Calculated properties

Calculations on calcium lanthanum gallium sulfide (CaLaGa3S7) (space group P21) with DFT (r2SCAN) (remark: signs depend on the cell's orientation) yield a piezoelectric coefficient e34 of -0.15 C m⁻² and a piezoelectric coefficient e36 of 0.53 C m⁻².

With DFT (r2SCAN), we obtain for ordered Hf0.25Zr0.75O2 (space group P1) (remark: signs depend on the cell's orientation) a piezoelectric coefficient e11 of -0.02 C m⁻², a piezoelectric coefficient e12 of -0.03 C m⁻², a piezoelectric coefficient e13 of 0.08 C m⁻², a piezoelectric coefficient e14 of 0.00 C m⁻², a piezoelectric coefficient e15 of -0.02 C m⁻² and a piezoelectric coefficient e16 of -0.71 C m⁻².

Calculations on CrZnSF5 (space group P1) with r2SCAN+U and HSE06 (remark: signs depend on the cell's orientation) yield a piezoelectric coefficient e21 of 0.03 C m⁻², a piezoelectric coefficient e22 of -0.01 C m⁻², a piezoelectric coefficient e23 of -0.12 C m⁻², a piezoelectric coefficient e24 of 0.03 C m⁻², a piezoelectric coefficient e25 of -0.07 C m⁻² and a piezoelectric coefficient e26 of -0.06 C m⁻².

Calculations on Ca2TaWN5 (space group Cmc21) with DFT (r2SCAN) (remark: signs depend on the cell's orientation) yield a piezoelectric coefficient e15 of 0.83 C m⁻², a piezoelectric coefficient e24 of 0.59 C m⁻², a piezoelectric coefficient e31 of -0.67 C m⁻², a piezoelectric coefficient e32 of -0.56 C m⁻² and a piezoelectric coefficient e33 of 0.36 C m⁻².

Calculations on Bi4FeAl7O18 (space group P2) with r2SCAN+U and HSE06 (remark: signs depend on the cell's orientation) yield a piezoelectric coefficient e14 of 0.02 C m⁻², a piezoelectric coefficient e16 of 0.04 C m⁻², a piezoelectric coefficient e21 of 0.06 C m⁻², a piezoelectric coefficient e22 of 0.05 C m⁻², a piezoelectric coefficient e23 of 0.04 C m⁻² and a piezoelectric coefficient e25 of 0.03 C m⁻².

With DFT (r2SCAN), we obtain for NbO2F (space group Cc) (remark: signs depend on the cell's orientation) a piezoelectric coefficient e11 of -3.44 C m⁻², a piezoelectric coefficient e12 of 1.27 C m⁻², a piezoelectric coefficient e13 of -0.78 C m⁻², a piezoelectric coefficient e15 of -1.52 C m⁻², a piezoelectric coefficient e24 of -0.27 C m⁻² and a piezoelectric coefficient e26 of 0.08 C m⁻².

Calculations on Sr4Mg3F14 (space group P-62m) with DFT (r2SCAN) (remark: signs depend on the cell's orientation) yield a piezoelectric coefficient e11 of -0.65 C m⁻².

With r2SCAN+rVV10 and r2SCAN, we obtain for SnGeSe2 (space group Pmc21) (remark: signs depend on the cell's orientation) a piezoelectric coefficient e15 of -0.07 C m⁻², a piezoelectric coefficient e24 of -0.13 C m⁻², a piezoelectric coefficient e31 of -0.38 C m⁻², a piezoelectric coefficient e32 of -0.38 C m⁻² and a piezoelectric coefficient e33 of -0.85 C m⁻².

With DFT (r2SCAN), we obtain for Na2MgSiO4 (space group Pc) (remark: signs depend on the cell's orientation) a piezoelectric coefficient e31 of 0.03 C m⁻², a piezoelectric coefficient e32 of -0.07 C m⁻², a piezoelectric coefficient e33 of 0.01 C m⁻² and a piezoelectric coefficient e35 of 0.33 C m⁻².

With DFT (r2SCAN), we obtain for zirconium titanium tin oxide (Zr2TiSnO8) (space group P2) (remark: signs depend on the cell's orientation) a piezoelectric coefficient e34 of -0.21 C m⁻² and a piezoelectric coefficient e36 of 0.52 C m⁻².

With r2SCAN+U and HSE06, we obtain for VSbO4 (space group I41md) (remark: signs depend on the cell's orientation) a piezoelectric coefficient e15 of -0.16 C m⁻², a piezoelectric coefficient e31 of 0.06 C m⁻² and a piezoelectric coefficient e33 of 0.17 C m⁻².

With r2SCAN+U and HSE06, we obtain for NiV3O8 (space group P1) (remark: signs depend on the cell's orientation) a piezoelectric coefficient e21 of 0.64 C m⁻², a piezoelectric coefficient e22 of 0.28 C m⁻², a piezoelectric coefficient e23 of -0.21 C m⁻², a piezoelectric coefficient e24 of 0.21 C m⁻², a piezoelectric coefficient e25 of -0.11 C m⁻² and a piezoelectric coefficient e26 of -0.01 C m⁻².